Simulation summary

When BH₂Cl* dissociation to BHCl* + H* at the (110) surface of molybdenum is calculated with optB88-vdW//rev-vdW-DF2 (remark: not checked against measurements), the reaction energy with each species adsorbed separately is 0.02 eV. When the reaction O-H* + Hf(MeCp)2Me2 → O-Hf(MeCp)2Me* + CH4 (Hf(MeCp)2Me2 = dimethylbis(methylcyclopentadienyl)hafnium) at a full inhibitor layer of acetic acid (bound by AcOH + OH* → C2H3O2* + H2O; 3.4 per nm²) on amorphous SiO₂ surface bearing 4.1 OH groups per nm² (slab cell with a surface area of 1.45 nm²) is calculated with rev-vdW-DF2//r2SCAN+rVV10 (remark: not checked against measurements; a spectator ligand has slipped on or left its metal; one patch of a glass that a learned potential made; the slab has a lower form), the ΔE_rxn (separated reactants → adsorbed products) is 0.32 eV. When the surface reaction RuO₃(OH)(ads) + H(ads) → RuO₃(ads) + H₂O(ads) on Ru(101̄5) is calculated with rev-vdW-DF2 (remark: this method puts whole depositions too far uphill), the reaction energy with each species adsorbed separately is 0.16 eV. We ran r2SCAN+rVV10//rev-vdW-DF2 on the elementary step CH₂CN* → CH₂* + CN* on Ni-terminated δ-phase Ni₂Si(100) (b < a < c setting) (remark: not checked against measurements) and found that its reaction energy with each species adsorbed separately is 0.28 eV. We ran rev-vdW-DF2 on the reaction TiCp(NH)Cl* → TiCpCl* + NH* on N/Ti-terminated TiN(100) (remark: this method puts whole depositions too far uphill) and found that its reaction energy with each species adsorbed separately is 1.87 eV. When the etch step *CuF + *F → CuF2(g) (the Cu is an adatom, and takes F from the terrace) on Cu(100) bearing 1.0 terrace F per nm² (A = 1.01 nm² per surface cell) is calculated with RPBE//r2SCAN+rVV10 (remark: not checked against measurements; the open-shell product is less sure), the ΔEr for forming the separated products is 1.93 eV and the product desorption energy is 2.19 eV. We ran r2SCAN+rVV10//rev-vdW-DF2 on the reaction CH2C* + O* → CHC* + OH* on Ir(211) (remark: not checked against measurements) and found that its reaction energy with each species adsorbed separately is -0.44 eV. When the etch step (*N)2SiF2 + HF(g) → (*N)SiF3 + *NH (HF breaking the Si-N back bond; once the site has reacted with 1 HF; the site also has a dative bond to *NH) on amorphous Si3N4 with 4.3 NH2 and 4.3 NH per nm² (at the Si that starts bonded to F at 1.64, F at 1.68, N at 1.86, N at 1.96 and N at 1.97 Å, whose 1.86 Å bond breaks, 1.16 nm² cell) is calculated with RPBE//r2SCAN+rVV10 (remark: not checked against measurements; its edge-sharing tetrahedra may be unusually reactive; one patch of a glass that a learned potential made; one site of one small amorphous model; the surface is metastable, as it has a lower form), the product energy relative to the separated reactants is -0.15 eV.